We ran hybrid DFT (HSE06) on Li2MnAlO4 (space group Pmn2_1, orthorhombic) and found that its net spin moment is 0.5 μ_B/atom.
We ran DFT-PBEsol on GdCu2 (space group Imma) (+3% biaxial strain in the (001) plane) and found that its net spin moment is 2.4 μ_B/atom.